DFT results

Ba3Ti2O7 in I4/mmm, (100) surface plane, outermost layer Ba3Ti2O7, subsurface Ba3Ti2O7, from the bulk band edges / hybrid DFT (HSE06) / electron affinity: 1.9 eV
Ca2NbMoO6 in C2/m, (100) surface plane, outermost layer 2 O, subsurface NbMo, from the bulk band edges / r2SCAN+U / electron affinity: 2.6 eV